Computed values

| Compound | Symmetry | System | Functional | Result |
|---|---|---|---|---|
| orthorhombic FeP | Pnma | same cell size and shape as FeAs | r2SCAN+rVV10 | net magnetic moment μ 0.00 μB per atom |
| Zr2Nb3C2N3 | Cm | +4.5% uniaxial strain along [100], other dimensions held | PET-OMAD-S (machine-learned potential) | strain energy per atom 27.54 meV/atom; applied uniaxial stress (σ > 0 for tension) 16.80 GPa |